With r2SCAN+rVV10, we obtain for Cs2KLuCl6 (No. 225) an energy above hull of 6 meV/atom, a cohesive energy of 4.02 eV/atom and a density of 3.48 g/cm³.
With r2SCAN, we obtain for CdGeAsP (I212121) a bulk over shear modulus of 1.94, a longitudinal sound speed of 4.73 km/s, a transverse sound speed of 2.61 km/s, a mean sound speed of 2.91 km/s, a Debye temperature of 302 K and a minimum lattice thermal conductivity of 0.67 W/(m K).
Calculations on K2ZnSi (No. 63) with r2SCAN shifted to the HSE06 gap yield a refractive index at 589 nm (along a) of 3.04, a refractive index at 589 nm (along b) of 4.53 and a refractive index at 589 nm (along c) of 4.95.
Calculations on Sc2HfNi3 (No. 65) with r2SCAN yield a quadrupole coupling size (Hf) of 331 MHz and a highest NQR line (Hf) of 64.0 MHz.
Calculations on Pt2Al (No. 62) with r2SCAN yield a mean Bader charge (Pt) of -1.11 e and a mean Bader charge (Al) of 2.22 e.
Calculations on MnC12N4H8Se2Cl2 (P-1) with r2SCAN+rVV10 yield an elastic constant (C11) of 32.4 GPa, an elastic constant (C12) of 9.1 GPa, an elastic constant (C13) of 8.3 GPa, an elastic constant (C22) of 30.9 GPa, an elastic constant (C23) of 14.2 GPa and an elastic constant (C33) of 41.7 GPa.
Calculations on CaZrO3 (calcium zirconium oxide) (No. 63) with r2SCAN yield a hole mass (along c) of 0.61 m_e, a hole mass (along a) of 1.6 m_e and a hole mass (along b) of 3.7 m_e.
With r2SCAN, we obtain for Pt4Cu3Al2 (P-3m1) a field gradient Vzz (Al) of 1.19 ×10²¹ V/m², a field gradient's asymmetry (Al) of 0.01, a quadrupole coupling size (Al) of 4.21 MHz and a highest NQR line (Al) of 1.26 MHz.
With r2SCAN, we obtain for Ag3RhCl2F6 (No. 12) a site moments (Rh) of 0.46 μB and a site moments (Cl) of 0.10 μB.
Calculations on YTeS (No. 71) with r2SCAN+rVV10 yield a wavelength (dip in reflectance) of 450 nm and a reflectance (dip in reflectance) of 25 %.
Calculations on CuAtO3(OH) (No. 62) with r2SCAN+U yield a calculated least direct gap of 2.34 eV and a calculated band gap with spin-orbit coupling of 2.18 eV.
Calculations on SiSe (silicon monoselenide) (No. 5) with r2SCAN+rVV10 yield a mean Bader charge (Si) of 1.11 e and a mean Bader charge (Se) of -1.11 e.
Calculations on Tl3La2MnS6 (No. 12) with r2SCAN+rVV10 yield a nearest neighbours (Mn–S) of 2.42 Å, a nearest neighbours (La–S) of 2.86 Å and a nearest neighbours (Tl–S) of 3.05 Å.
With r2SCAN, we obtain for Cs2UAs2O9 (No. 59) a mean Bader charge (Cs) of 0.92 e, a mean Bader charge (U) of 3.08 e, a mean Bader charge (As) of 2.79 e and a mean Bader charge (O) of -1.17 e.
Calculations on Sc4Ni2Cu (No. 166) with r2SCAN yield a unscreened plasma energy of free electrons of 3.62 eV, a lowest plasmon of 12.92 eV, a plasmonic quality −ε1/ε2 at 633 nm of 0.08, a sunlight absorbed by an opaque piece of 44 %, a daylight through a 10 nm film of 40 % and a width of hyperbolic range of 0.00 eV.
With r2SCAN+SOC, we obtain for CaCo4P2 (No. 136) an orbital moments (spins along c, Co) of 0.068 μB and an orbital moments (spins along a, Co) of 0.048 μB.